Computed values

[r²SCAN on r²SCAN+rVV10 geometries] Ge(100)-(2×1), with one H on each dimer atom, C atom (in C4H12NSi; bonded to 3 H and C; one of 2 alike) of the adsorbed product of the step Ge-H* + SiH2(NEt2)2 → Ge-SiH2(NEt2)* + HNEt2, coverage 0.78 per nm² (remark: the product may have lower forms): Bader effective charge of carbon in the ground state = 0.01 e, final-state Bader charge of C, including the core-hole charge = -1.13 e, number of electrons gained by the adsorbate on core-hole formation from Bader analysis, which overestimates the charge transfer = 0.20